First-principles data

| Formula | Symmetry | Case | Method | Remark | Result |
|---|---|---|---|---|---|
| Mo | Im-3m | point defect H_i, supercell, N_sites = 108 | r2SCAN meta-GGA | - | H Bader charge -0.53 e; closest H-Mo contact 1.84 Å; nearest-neighbour coordination of hydrogen 4; Ω_rel 3.1 Å3; minimum elastic dipole eigenvalue P_min 4.8 eV; second-highest elastic dipole eigenvalue 5.4 eV |
| an isolated pair of neutral Ca and Ba atoms | - | lowest electronic state found | scalar-relativistic r2SCAN | - | energy difference ΔE between the second-lowest and lowest electronic configurations found at a separation of 2.6 Å 0.50 eV; energy difference ΔE between the second-lowest and lowest electronic configurations found at a separation of 2.8 Å 0.48 eV; energy difference ΔE between the second-lowest and lowest electronic configurations found at a separation of 3 Å 0.45 eV; energy difference ΔE between the second-lowest and lowest electronic configurations found at a separation of 3.25 Å 0.17 eV |
| clean (100) surface of TiN | - | reaction [C2F3O2]* + Ru(EtCp)2 → EtCp* + [C2F3O2]Ru(EtCp)* (Ru(EtCp)2 = bis(ethylcyclopentadienyl)ruthenium) at a full inhibitor layer of CF3COOH (bound by CF3COOH → C2O2F3* + ½ H2; 5.6 per nm²), 1.78 nm² supercell | optB88-vdW//r2SCAN+rVV10 | not checked against measurements; from a constrained structure, not a true saddle | apparent barrier (transition state vs. separated reactants) 6.88 eV; surface reaction barrier starting from the adsorbed state 7.91 eV |
| gas-phase reaction BH2(NEt2) → BH + HNEt2 | - | - | ωB97M-V//PBE0-D3(BJ) | not checked against measurements | ΔH_rxn at 298 K 504.4 kJ mol⁻¹; ΔGr at 298 K and 1 bar 459 kJ mol⁻¹; ΔGr at 500 K and 1 bar 428 kJ mol⁻¹; ΔGr at 700 K and 1 bar 397 kJ mol⁻¹ |
| Li7Pb2 | P-3m1 | after r2SCAN structural relaxation | r2SCAN meta-GGA | - | areal ballistic conductance for transport normal to the (0001) plane 0.221 ×10¹⁵ S/m²; areal ballistic conductance for transport normal to the (10-10) plane 0.346 ×10¹⁵ S/m²; areal ballistic conductance for transport normal to the (11-20) plane 0.342 ×10¹⁵ S/m²; areal ballistic conductance for transport normal to the (10-11) plane 0.328 ×10¹⁵ S/m² |
| a-GaZnO (Ga:Zn = 5:1) | - | Ga atom (bonded to 4 O; 3.73 Å from the defect) at an O vacancy (charge 0; the missing O was bonded to 3 Ga; nearest metals Ga at 1.5 Å, Ga at 1.9 Å, Ga at 2.5 Å, Ga at 3.1 Å and Ga at 3.5 Å) | r2SCAN meta-GGA | not checked against measurements; a learned potential made the glass; with the core hole its sign may differ | Ga 1s binding energy shift without final-state effects, relative to the Ga average in the defect-free film -0.05 eV; Ga 1s binding energy shift without final-state effects, relative to the same atom in the absence of the defect -0.18 eV |
| NbPd2 | Immm | monocrystalline with (001) top facet, current flow in the plane of that facet and normal to [100], zero surface specularity | r2SCAN + a Boltzmann size-effect model | not checked against measurements; its bulk resistivity comes from a calculation that missed its lab check | electrical resistivity as a 5 nm thin film at 295 K 18.3 μΩ-cm; electrical resistivity as a 10 nm thin film at 295 K 14.7 μΩ-cm; electrical resistivity as a 20 nm thin film at 295 K 12.7 μΩ-cm |
| gas-phase reaction W(SiMe3)Cl5 → WCl5 + SiMe3 | - | - | a collision-limit estimate on CCSD(T)//PBE0-D3(BJ) | not checked against measurements; spin-orbit coupling is treated only roughly | log10(k∞,max/s⁻¹) at 200 °C 2.7; log10(k∞,max/s⁻¹) at 300 °C 5.6; log10(k∞,max/s⁻¹) at 400 °C 7.5 |